Calculated properties

1. trigonal Ga3NPSb (P3m1): PBEsol stiffness matrix element C44 30.65 GPa, direction-averaged Drude plasma frequency 2.691 eV, basal-plane Drude plasma energy ħω_p 3.149 eV, unscreened plasma frequency along c 1.375 eV, ρ × λ (directional average) 48.81 10⁻¹⁶ Ω m², in-plane ρ_0 × λ (⊥ c) 37.59 10⁻¹⁶ Ω m²